Calculated properties

PBE0-D3(BJ)//ωB97X-D3(BJ) predicts that the gas-phase EI fragmentation AlF(OH) + e⁻ → [Al(OH)]⁺ + F + 2e⁻ (remark: not checked against measurements) has a thermochemical reaction threshold ΔE(0 K) of 13.49 eV.
B2GP-PLYP-D3(BJ)//ωB97X-D3(BJ) gives the gas-phase ion-pair formation e⁻ + guan → (CH3)2NCNCH(CH3)2⁺ + NiPr⁻ + e⁻ (parent molecule: the neutral radical of the N,N'-diisopropyl-2-dimethylamidoguanidinato ligand) (remark: not checked against measurements) a thermochemical reaction threshold ΔE(0 K) of 8.17 eV.
r²SCAN-D4//ωB97X-D3(BJ) gives the gas-phase ion-pair formation e⁻ + SiF(NMe2) → Si(NMe2)⁺ + F⁻ + e⁻ (remark: not checked against measurements) a thermochemical reaction threshold ΔE(0 K) of 9.51 eV.
r²SCAN-D4//ωB97X-D3(BJ) predicts that the gas-phase dissociative electron attachment e⁻ + Ge(CH2tBu)Cl3 → GeCl3 + CH2tBu⁻ (remark: not checked against measurements) has a thermochemical reaction threshold ΔE(0 K) of 3.00 eV.
r²SCAN-D4//ωB97X-D3(BJ) gives F⁻ production by DEA to gas-phase TiHF₂ with TiHF as the neutral fragment (remark: not checked against measurements) a thermochemical reaction threshold ΔE(0 K) of 3.18 eV.
CCSD(T)//ωB97X-D3(BJ) gives the gas-phase dissociative ionization e⁻ + ReO2(NMe2) → ReO2⁺ + NMe2 + 2 e⁻ (remark: not checked against measurements; some of this molecule's thresholds have a large triples correction; a ground state's spin is unsure) a thermochemical reaction threshold ΔE(0 K) of 13.72 eV.
CCSD(T)//ωB97X-D3(BJ) predicts that the gas-phase dissociative electron attachment e⁻ + ReO2(OMe) → ReO(OMe)⁻ + O (remark: not checked against measurements; some of this molecule's thresholds have a large triples correction) has a thermochemical reaction threshold ΔE(0 K) of 5.28 eV.
B2GP-PLYP-D3(BJ)//ωB97X-D3(BJ) predicts that the reaction Mn(CO)₃(g) + e⁻ → Mn(CO)₂⁺(g) + CO(g) + 2e⁻ (remark: not checked against measurements; spin-contaminated) has a thermochemical reaction threshold ΔE(0 K) of 7.21 eV.
B2GP-PLYP-D3(BJ)//ωB97X-D3(BJ) gives the gas-phase dissociative electron attachment e⁻ + CoCl2(NMe3) → CoCl2⁻ + NMe3 (remark: not checked against measurements; spin-contaminated) a thermochemical reaction threshold ΔE(0 K) of -1.32 eV.
ωB97M-V//ωB97X-D3(BJ) gives the gas-phase dissociative ionization e⁻ + Ta(tBu)Cl4 → TaCl4 + tBu⁺ + 2 e⁻ (remark: not checked against measurements) a thermochemical reaction threshold ΔE(0 K) of 8.45 eV.
CCSD(T)//ωB97X-D3(BJ) predicts that the gas-phase dissociative electron attachment e⁻ + SiF2(OiPr) → SiF(OiPr) + F⁻ (remark: not checked against measurements) has a thermochemical reaction threshold ΔE(0 K) of 1.15 eV.
r²SCAN-D4//ωB97X-D3(BJ) gives the gas-phase ion-pair formation e⁻ + TeMeCl → TeCl⁻ + CH3⁺ + e⁻ (remark: not checked against measurements) a thermochemical reaction threshold ΔE(0 K) of 9.95 eV.
r²SCAN-D4//ωB97X-D3(BJ) gives the electron-induced dipolar dissociation of gaseous MnO(OH)₂ into MnO(OH)⁺ and OH⁻ (remark: not checked against measurements) a thermochemical reaction threshold ΔE(0 K) of 11.09 eV.
PBE0-D3(BJ)//ωB97X-D3(BJ) gives the gas-phase EI fragmentation SiOI + e⁻ → [SiO]⁺ + I + 2e⁻ (remark: not checked against measurements) a thermochemical reaction threshold ΔE(0 K) of 12.22 eV.
CCSD(T)//ωB97X-D3(BJ) predicts that the gas-phase dissociative electron attachment e⁻ + WO2 → WO⁻ + O (remark: not checked against measurements; some of this molecule's thresholds have a large triples correction) has a thermochemical reaction threshold ΔE(0 K) of 5.78 eV.
PBE0-D3(BJ)//ωB97X-D3(BJ) predicts that the gas-phase ion-pair formation e⁻ + PtO(OH)2 → Pt(OH)2⁺ + O⁻ + e⁻ (remark: not checked against measurements; a ground state's spin is unsure) has a thermochemical reaction threshold ΔE(0 K) of 11.18 eV.